Task: estimate the DFT (LDA) result for Pd substituting for Al in Pt3Al in I4/mcm (12.5% Pd).
Answer: density of states within about 0.4 eV of the Fermi level 0.767 states/eV per atom

Q: What does HISS give for a neutral Al vacancy (8-fold site) in Ti2CoCuAl4 in R-3m (32-atom cell)?
A: The density of states within about 0.4 eV of the Fermi level is 0.223 states/eV per atom, the spin polarisation near the Fermi level is 16.80 %, the net spin moment of the cell is 11.01 μB and the largest spin moment on one atom is 1.813 μB.